Computed values

| compound | symmetry | case | method | result |
|---|---|---|---|---|
| CaB$_{5}$O$_{7}$F$_{3}$ | Cmc2$_{1}$ | 600 K | r²SCAN | four phonon percent of heat carrying phonons scattering 10; tunnelling percent of conductivity 40 |
| MnAu$_{2}$Zn$_{2}$ | C2/m | - | r²SCAN | quadrupole coupling size (Au) 93.5 MHz; highest NQR line (Au) 50.8 MHz |